monoclinic K₂CdSbH [No. 11], (100)-oriented surface, t_film = 14.1 Å / HSE06 / calculated band gap: 1.26 eV
USeO5 [P21/m] / rVV10 / calculated band gap: 1.91 eV
tetragonal LaRh₄Sn₆ [No. 121], (001)-oriented surface, t_film = 14.4 Å / HSE06 / calculated band gap: 0.00 eV
trigonal Y₂RhZn₆ [No. 164], (11-20)-oriented surface, t_film = 5.6 Å / HSE12s / calculated band gap: 0.00 eV
tetragonal TiVO₄ [No. 109] / LDA / calculated band gap: 0.00 eV
Rb2MgHF3, (100) film, about 10 Å thick ({100} on the underlying tetragonal axes), with Cs for the outermost Rb / HSE06 / calculated band gap: 4.26 eV
hexagonal Ca₃Bi₂Sb [No. 193], (10-10)-oriented surface, t_film = 21.5 Å / vdW-DF-cx / calculated band gap: 0.00 eV
orthorhombic ordered ZnS₀.₆Se₀.₄ [No. 44] / r2SCAN / calculated band gap: 2.27 eV
trigonal SrRh₂O₆ [No. 162] / HSE06 / calculated band gap: 0.00 eV
trigonal PdPt₂NiGe₂ [No. 156], (11-20)-oriented surface, t_film = 8.0 Å / BEEF-vdW / calculated band gap: 0.00 eV
orthorhombic ordered Ta₀.₅Nb₀.₅Pd₂ [No. 65] / HISS / calculated band gap: 0.00 eV
hexagonal CrPdP [No. 189], (10-10)-oriented surface, t_film = 16.4 Å / r2SCAN / calculated band gap: 0.00 eV